HISS predicts that a magnesium–phosphorus defect pair (Mg_Si–P_C) in 4H-silicon carbide (on the quasi-cubic site of C and the quasi-cubic site of Si, net spin 1 μB at charge 0 and 0 μB at charge -1) (remark: such values missed their lab check) has an emission FWHM at 0 K for electron capture in charge state 0 of 0.45 eV and a FWHM at 0 K of the luminescence from hole capture by a centre of charge -1 of 0.41 eV.
HISS predicts that interstitial Ni in monoclinic HfO2 (P21/c) (net spin 0 μB at charge 0 and 1 μB at charge -1) (remark: a lower electronic state was found; one charge is never the lowest (negative U); the host also self-traps holes; such values missed their lab check) has a FWHM at 0 K of the luminescence from hole capture by a centre of charge -1 of 0.57 eV.
r²SCAN predicts that an arsenic–nitrogen defect pair (As_N–Nᵢ) in gallium nitride (GaN) (M_tot = 1 μ_B at q = +2, M_tot = 0 μ_B at q = +1) (remark: it has rearranged away from the named sites; one charge is never the lowest (negative U); the pair isn't bound at some charges; such values missed their lab check) has an emission FWHM at 0 K for electron capture in charge state +2 of 0.40 eV.
r²SCAN gives tungsten incorporated on the germanium sublattice in rutile germanium dioxide (P4₂/mnm) (M_tot = 0 μ_B at q = +2, M_tot = 1 μ_B at q = +1) (remark: such values missed their lab check) an emission FWHM at 0 K for electron capture in charge state +2 of 0.56 eV.
HSE gives carbon incorporated on the oxygen sublattice in alpha-alumina (M_tot = 1 μ_B at q = +3, M_tot = 0 μ_B at q = +2) (remark: it has rearranged away from the named sites; such values missed their lab check) an emission FWHM at 0 K for electron capture in charge state +3 of 0.85 eV.
HISS predicts that antisite phosphorus on the gallium sublattice in gallium phosphide (GaP) (M_tot = 0 μ_B at q = 0, M_tot = 1 μ_B at q = -1) (remark: such values missed their lab check) has a FWHM at 0 K of the luminescence from hole capture by a centre of charge -1 of 0.23 eV.
DD-r2SCAN gives Ge on Si's site next to S on Si's site in diamond cubic Si (Fd-3m) (net spin 0 μB at charge +2 and 1 μB at charge +1) (remark: such values missed their lab check) an emission FWHM at 0 K for electron capture in charge state +2 of 0.04 eV and a FWHM at 0 K of the luminescence from hole capture by a centre of charge +1 of 0.12 eV.
DD-r2SCAN gives Rh on Hf's site in HfZrO4 (Pc) (net spin 1 μB at charge -4 and 0 μB at charge -5, in a metastable form at charge -4) (remark: it has rearranged away from the named sites; one charge is never the lowest (negative U); the host also self-traps holes; such values missed their lab check) a FWHM at 0 K of the luminescence from hole capture by a centre of charge -5 of 0.49 eV.
HISS gives interstitial nitrogen in aluminum nitride (AlN) (M_tot = 1 μ_B at q = +2, M_tot = 2 μ_B at q = +1) (remark: such values missed their lab check) an emission FWHM at 0 K for electron capture in charge state +2 of 0.59 eV.
HISS predicts that interstitial C in monoclinic ZrO2 (P21/c) (net spin 1 μB at charge -1 and 0 μB at charge -2, in a metastable form at charge -1) (remark: one charge is never the lowest (negative U); such values missed their lab check) has an emission FWHM at 0 K for electron capture in charge state -1 of 0.55 eV.